PtSiSm in I4_1md, #109 by PBEsol+SOC → theoretical VBM–CBM gap 0.0 eV
Co in P6/mmm, #191, (0001) surface, 4.0 Å film by HSE → theoretical VBM–CBM gap 0.0 eV [measured: bulk Co (P63/mmc): band gap 0 eV (a metal, no gap)]